{"formula": "1T-CrTe2", "sg": "P-3m1", "xc": "r2SCAN+rVV10", "E_coh [eV per atom]": 3.28}
{"formula": "rock-salt AgF", "sg": "Fm-3m", "xc": "r2SCAN", "E_coh [eV per atom]": 3.01, "experimental value": "cohesive energy 571 kJ/mol, or 2.96 eV per atom (heats of formation)"}
{"formula": "Ti6Na2O13", "sg": "C2/m", "xc": "r2SCAN", "E_coh [eV per atom]": 6.35}
{"formula": "skutterudite CoAs3", "sg": "Im-3", "xc": "r2SCAN+rVV10", "E_coh [eV per atom]": 3.85}
{"formula": "CrC6O6", "sg": "Pnma", "case": "geometry from r2SCAN plus rVV10 nonlocal correlation", "xc": "diffusion Monte Carlo", "E_coh [eV per atom]": 5.67}
{"formula": "tetragonal BaO2", "xc": "r2SCAN+rVV10", "E_coh [eV per atom]": 4.81}
{"formula": "Ta5Ge3", "sg": "I4/mcm", "case": "on the r2SCAN structure", "xc": "RPA", "E_coh [eV per atom]": 6.92}
{"formula": "SnMgSrSe4", "sg": "Fdd2", "xc": "r2SCAN+rVV10", "E_coh [eV per atom]": 3.86}
{"formula": "Au3Y", "sg": "Pmmn", "xc": "r2SCAN", "E_coh [eV per atom]": 4.34}
{"formula": "vacancy-ordered double perovskite Cs2TeI6", "xc": "r2SCAN+rVV10", "E_coh [eV per atom]": 2.37}
{"formula": "CoPS3", "sg": "C2/m", "xc": "r2SCAN", "E_coh [eV per atom]": 3.75}
{"formula": "Heusler AlZrNi2", "xc": "r2SCAN", "E_coh [eV per atom]": 5.24}
{"formula": "CdCl2", "sg": "R-3m", "xc": "r2SCAN", "E_coh [eV per atom]": 2.60, "experimental value": "cohesive energy 178.2 kcal/mol (CdCl2 type)"}
{"formula": "dwornikite (NiSO4·H2O)", "xc": "r2SCAN+rVV10", "E_coh [eV per atom]": 4.36}
{"formula": "NaI", "sg": "Fm-3m", "case": "geometry from r2SCAN plus rVV10 nonlocal correlation", "xc": "AFQMC", "E_coh [eV per atom]": 2.78, "experimental value": "cohesive energy 120.2 kcal/mol"}
{"formula": "SrC2-I", "case": "at the r2SCAN geometry", "xc": "diffusion Monte Carlo", "E_coh [eV per atom]": 5.80}
{"formula": "Ti4AlN3", "sg": "P6_3/mmc", "xc": "r2SCAN+rVV10", "E_coh [eV per atom]": 6.42}
{"formula": "brannerite-type MgV2O6", "sg": "C2/m", "xc": "r2SCAN", "E_coh [eV per atom]": 5.78}
{"formula": "CoGa3", "sg": "P42/mnm", "xc": "r2SCAN", "E_coh [eV per atom]": 3.49}
{"formula": "orthorhombic Fe7C3", "sg": "Pnma", "xc": "r2SCAN", "E_coh [eV per atom]": 5.36}
{"formula": "BiMnO3", "sg": "C2/c", "xc": "r2SCAN", "E_coh [eV per atom]": 4.48}
{"formula": "Pb3Y5", "sg": "P6_3/mcm", "xc": "r2SCAN", "E_coh [eV per atom]": 4.38}
{"formula": "AlCl3", "sg": "C2/m", "xc": "r2SCAN+rVV10", "E_coh [eV per atom]": 3.78, "experimental value": "cohesive energy 1395.6 kJ/mol (298 K, enthalpy of atomisation at 298.15 K)"}
{"formula": "KAg2PS4", "sg": "I-42m", "xc": "r2SCAN", "E_coh [eV per atom]": 3.32}